Simulation summary

InAlO3 (P21/m) was studied in LDA, where its computed energy band gap equals 2.61 eV. Within r²SCAN, InNbO4 (Pnc2) is found to have a lattice parameter a of 5.200 angstrom, a b-axis length of 4.831 angstrom, a unit cell dimension c of 5.807 angstrom, a mass per unit volume of 6.186 g/cc and a mean nearest-neighbour (NN) spacing of 1.941 angstrom. Zn4SSeTe2 (P-42m) was studied in LDA (remark: doubtful: it includes the strain energy of another functional's geometry), where its formation energy from the elements equals -0.53 eV per atom. HfSi (Cmcm) was studied in r²SCAN, where its K0 equals 163 GPa. Within LDA, V2Co (I4/mcm) is found to have a density of states within about 0.2 eV of the Fermi energy of 1.064 states/eV per atom. AlB2P2As (I-4m2) (-1% (001) biaxial strain) was studied in r2SCAN-L, where its computed lowest direct bandgap equals 0.978 eV. Within HSE06, coloradoite (HgTe) (P = 6 GPa) is found to have a computed lowest direct bandgap of 0.288 eV. As measured, HgTe (F-43m) at ambient pressure has a band gap of 0.0 eV (300 K). BeMn3Te4 (Cm) was studied in TASK, where its magnetization M equals 0.00 μ_B/atom. InGa3N4 (Pm) was studied in PBEsol, where its average volume per atom equals 12.3 A^3/atom. Within r²SCAN, Mg5STe4 (R3m) is found to have an electron effective mass of 0.28 m_e. Within rVV10, ZnAt2 (P4_2/nmc) is found to have an elastic tensor component C33 of 22.42 GPa, an elastic tensor component C44 of 9.51 GPa and a Voigt-Reuss-Hill Poisson ratio ν_VRH of 0.312. ReSn4 (I4/mmm) was studied in PET-OMat-S (machine-learned potential), where its K0 equals 72 GPa.